According to HSE06+D3(BJ)//r²SCAN+rVV10, a 2-atom Ti cluster on single-layer hexagonal BN (lowest form found, unreacted with the surface) (remark: the same calculation in r2SCAN+rVV10 missed its lab check) has a binding energy per atom against isolated adatoms (positive if bound) of 0.50 eV, an energy to detach one atom as an isolated adatom of 0.99 eV and a binding energy per atom against free atoms (positive if bound) of 1.16 eV.
At the r²SCAN+rVV10 level, Co_3 cluster on 1L-MoSe2 (lowest form found, unreacted with the surface) (remark: this method missed its lab check; rests on an intact structure that is metastable against reacting with the surface) shows a binding energy per atom against isolated adatoms (positive if bound) of 0.44 eV and a binding energy per atom against free atoms (positive if bound) of 2.43 eV.
According to DFT (PBEsol), Rh 2-atom cluster on the bare (001) face of tetragonal W2N (β-Mo2N-type) (lowest form found, including any reaction with the surface) (remark: the same calculation in r2SCAN+rVV10 missed its lab check; it reacts with the surface, and a lower structure may well be missing; the surface is metastable, as it has a lower form) has a binding energy per atom against isolated adatoms (positive if bound) of 0.07 eV, an energy per atom relative to the bulk metal of -0.18 eV and a binding energy per atom against free atoms (positive if bound) of 6.86 eV.
According to DFT (PBEsol), a 4-atom Cu cluster on TiN(111), with a full layer of F in the places of the next N (lowest form found, unreacted with the surface) (remark: the same calculation in r2SCAN+rVV10 missed its lab check; an idealized termination) has a binding energy per atom against isolated adatoms (positive if bound) of 1.79 eV, an energy to detach one atom as an isolated adatom of 2.53 eV, an energy per atom relative to the bulk metal of 2.21 eV, a binding energy per atom against free atoms (positive if bound) of 1.86 eV and an energy to split into adsorbed clusters of 2 and 2 atoms of 1.96 eV.